DFT results

r²SCAN+rVV10 shifted to the HSE06 gap predicts that RbKTe (space group Pnma) has a n (E ∥ a, λ = 589 nm) of 2.11, a n$_{b}$(589 nm) of 2.10 and a refractive index at 589 nm for light polarized along c of 2.12. r2SCAN gives Sc$_{3}$Y$_{5}$Se$_{8}$ (space group R-3m, No. 166) an average QTAIM atomic volume of Y of 15.9 Å³, an average QTAIM atomic volume of Sc of 12.0 Å³ and an average QTAIM atomic volume of Se of 30.7 Å³. r2SCAN predicts that Rh$_{2}$ErSi$_{2}$ (space group I4/mmm, No. 139) (remark: 4f levels left out) has a calculated energy gap of 0.00 eV. r²SCAN+rVV10 predicts that CuIn5Se8 (space group P-42m) has an average QTAIM atomic volume of Cu of 15.6 Å³, an average QTAIM atomic volume of In of 21.1 Å³ and an average QTAIM atomic volume of Se of 33.0 Å³.